At the HSE06 on r²SCAN geometries level, a Zn atom (bonded to 4 O; 3.24 Å from the defect) at an O vacancy holding one H (charge +1; as H on metal; the missing O was bonded to 1 In, 1 Ga and 1 Zn; nearest metals Zn at 1.9 Å, In at 2.1 Å, Ga at 2.7 Å, Zn at 3.4 Å and Zn at 3.4 Å) in InGaZnO₄ in a low-density amorphous state at 5.53 g/cm³ (remark: such values missed their lab check; a learned potential made the glass; includes a lasting rearrangement of the glass) shows a nuclear quadrupole coupling constant C_Q of ⁶⁷Zn of 9.1 MHz.